Compound & Case & Theory & Remark & Result \\
\hline
clean CoSi$_{2}$(111) surface with Si–Co–Si trilayer termination & F atom (bonded to Ta; one of 3 alike) of intact adsorbed TaF5, θ = 0.91 nm⁻² & r²SCAN ΔSCF on r²SCAN+rVV10 geometries & not checked against measurements; partly dissociated, with a bond stretched by over 18% & ΔE$_{B}$(F 1s) + Φ(adsorbate-free surface), relative to the average over 5 F bonded to Ta in gaseous TaF$_{5}$ -2.89 eV; initial-state part of the F 1s shift (relative to F bonded to Ta in gaseous TaF5, a mean over 5 such atoms, after adding the adsorbate-free surface's work function) -0.16 eV; final-state (screening) part of the F 1s shift (relative to F bonded to Ta in gaseous TaF5, a mean over 5 such atoms, after adding the adsorbate-free surface's work function) -2.73 eV \\
amorphous HfO$_{2}$ surface at a coverage of 6.7 OH per nm² & F atom (in ClF, which has no bond to the surface; bonded to Cl; accepting an H bond from O) of reacted ClF3 (split into ClF (with no bond to the surface) and 2 × F (on Hf)), θ = 0.84 nm⁻² & HSE06 ΔSCF on r²SCAN+rVV10 geometries & not checked against measurements; one small patch, and a learned potential made the glass; other products may be lower; less sure, as electrons probably drifted into a level that the hole pulls down & F 1s binding energy shift with respect to the mean F bonded to Cl in the free ClF$_{3}$ molecule (3 atoms) -3.39 eV \\